Simulation summary

We ran HSE06 ΔSCF on r2SCAN geometries on a metal with a share of the trapped electrons at interstitial H (charge -1; with two electrons trapped on metals) in amorphous In-Zn oxide (In:Zn = 5:1) (remark: not checked against measurements; a learned potential made the glass; without the cell's charged background, about 0.2 eV higher per unit of positive charge; most sites may ionize in a larger cell; some sites aren't minima in HSE06; most sites include a lasting rearrangement of the glass; most sites are probably less stable than at charge +1) and found that its ΔE_B(In 3d) relative to the In average in the defect-free film (mean of 44 sites where the atom is In) is -0.42 eV, its min. ΔBE(In 3d) (44 In sites, vs. mean In BE of the defect-free film) is -0.87 eV, its In 3d BE shift vs. the defect-free film's In mean (highest of 44 sites occupied by In) is 0.03 eV, its In 3d core-level shift (CLS) averaged over the 13 sites with 3 O as bonded neighbours and referenced to the mean In binding energy in the defect-free film is -0.35 eV, its In 3d core-level shift (CLS) averaged over the 17 sites with 4 O as bonded neighbours and referenced to the mean In binding energy in the defect-free film is -0.44 eV and its In 3d core-level shift (CLS) averaged over the 14 sites with 5 O as bonded neighbours and referenced to the mean In binding energy in the defect-free film is -0.46 eV.
When an In atom (bonded to 5 O at 2.05 to 2.32 Å; 2.2 Å from the defect's centre; 3.8 Å into the amorphous In3GaZn2O8 from the interface) at an O vacancy with added 2 H (charge +4; 2.1 Å into the amorphous In3GaZn2O8 from the interface) in a stack of HfO2 on In3GaZn2O8 (both amorphous) is calculated with PBEsol ΔSCF on HSE06 geometries (remark: atoms' shifts narrowly missed their lab check; one small model of the interface; includes a wider rearrangement of the stack; the passivant doesn't stay bonded at the defect), the In 3d chemical shift relative to the same atom in the absence of the defect is 1.15 eV, the In 3d ΔBE, initial-state part (with defect minus without, same atom) is 1.19 eV and the final-state relaxation contribution to the In 3d BE shift vs. the same atom with no defect is -0.04 eV.
We ran LAK ΔSCF on r2SCAN geometries on an In atom (with a share of the trapped electrons; neighbours O at 2.12, 2.17 and 2.22 Å; H at 2.22 Å; nearest metal In at 2.92 Å; 1.65 Å from the defect) at an O vacancy holding one H (charge -1; as H on metal; the missing O was bonded to 3 In; nearest metals In at 1.7 Å, In at 1.7 Å, In at 2.2 Å, Zn at 3.1 Å and Zn at 3.3 Å) in low-density amorphous InGaZnO4 (4.75 g/cm³) (remark: not checked against measurements; a learned potential made the glass; it may ionize in a larger cell; metals trap two of the electrons, and in HSE06 such forms are almost never as stable as charge +1; without the cell's charged background, about 0.2 eV higher per unit of positive charge) and found that its In 3d chemical shift in binding energy, referenced to the average of all In sites in the defect-free film is -0.76 eV.
We ran r2SCAN ΔSCF on an In atom (neighbours O at 2.09, 2.13, 2.14 and 2.19 Å; H at 1.95 Å; nearest metal In at 3.15 Å; 1.95 Å from the defect) at an O vacancy holding two H (charge +2; as one H on metal and a hydroxyl; the missing O was bonded to 3 In and 1 Zn; nearest metals In at 2.1 Å, In at 2.3 Å, Zn at 2.3 Å, In at 2.6 Å and Ga at 3.3 Å) in amorphous indium gallium zinc oxide with an atomic ratio of In:Ga:Zn = 4:1:1 (remark: not checked against measurements; a learned potential made the glass; without the cell's charged background, about 0.2 eV higher per unit of positive charge) and found that its In 3d chemical shift in binding energy, referenced to the average of all In sites in the defect-free film is 0.39 eV.
When an In atom (with a share of the trapped electrons; neighbours O at 2.09, 2.09, 2.10 and 2.20 Å; nearest metal In at 2.79 Å; 5.31 Å from the defect) at interstitial H (charge -1; as a hydroxyl; nearest metals Zn at 2.3 Å, Zn at 2.4 Å, In at 2.8 Å, Zn at 3.0 Å and In at 3.0 Å) in amorphous ternary oxide containing indium and zinc in a mole ratio of 1 to 2 is calculated with r2SCAN ΔSCF (remark: not checked against measurements; a learned potential made the glass; it may ionize in a larger cell; metals trap two of the electrons, and in HSE06 such forms are almost never as stable as charge +1; without the cell's charged background, about 0.2 eV higher per unit of positive charge), the In 3d chemical shift in binding energy, referenced to the average of all In sites in the defect-free film is -0.28 eV.
When an In atom (neighbours O at 2.09, 2.14, 2.19, 2.26, 2.34 and 2.52 Å; nearest metal In at 3.13 Å; 2.22 Å from the defect) at an O vacancy (charge +2; the missing O was bonded to 4 In; nearest metals In at 2.1 Å, In at 2.2 Å, In at 2.2 Å, In at 2.2 Å and Ga at 3.4 Å) in amorphous In-Ga oxide (In:Ga = 1:1) is calculated with r2SCAN ΔSCF (remark: not checked against measurements; a learned potential made the glass; without the cell's charged background, about 0.2 eV higher per unit of positive charge), the In 3d chemical shift in binding energy, referenced to the average of all In sites in the defect-free film is 0.41 eV.
When an In atom (bonded to 4 O at 2.05 to 2.14 Å and 1 Cl at 2.55 Å; bonded to the added Cl; 1.4 Å into the amorphous InGaZnO4 from the interface) at an O vacancy with added Cl (charge +1; 0.4 Å into the amorphous SiO2 from the interface) in a stack of a-SiO2/a-InGaZnO4 stack (model 2) is calculated with r2SCAN ΔSCF on HSE06 geometries (remark: atoms' shifts narrowly missed their lab check; one small model of the interface; includes a wider rearrangement of the stack), the In 3d chemical shift relative to the same atom in the absence of the defect is 0.60 eV.
When an In atom (with a share of the trapped electrons; neighbours O at 2.08, 2.12, 2.19, 2.20 and 2.34 Å; nearest metal Ga at 3.07 Å; 2.19 Å from the defect) at an O vacancy with one H 4.4 Å away (charge -1; as H on metal; the missing O was bonded to 3 In; the metals nearest to the vacant site are In at 1.5 Å, In at 2.2 Å, Ga at 2.5 Å, In at 2.7 Å and In at 3.5 Å) in amorphous indium gallium zinc oxide with an atomic ratio of In:Ga:Zn = 3:1:2 is calculated with r2SCAN ΔSCF (remark: not checked against measurements; a learned potential made the glass; it may ionize in a larger cell; metals trap two of the electrons, and in HSE06 such forms are almost never as stable as charge +1; includes a lasting rearrangement of the glass; without the cell's charged background, about 0.2 eV higher per unit of positive charge), the In 3d chemical shift in binding energy, referenced to the average of all In sites in the defect-free film is -0.17 eV.